When MgCrN$_{2}$ (space group R$\bar{3}$m) (type: chalcopyrite) is calculated with the RPA on a second structure type (on r²SCAN's orbitals), the relative energy of the chalcopyrite form by the RPA is 121 meV per atom and the absolute RPA energy difference from the chalcopyrite form is 121 meV per atom.
We ran the RPA on a second structure type (on r²SCAN's orbitals) on NaNbN2 (space group R-3m) (type: chalcopyrite) and found that its relative energy of the chalcopyrite form by the RPA is 79 meV per atom and its absolute RPA energy difference from the chalcopyrite form is 79 meV per atom.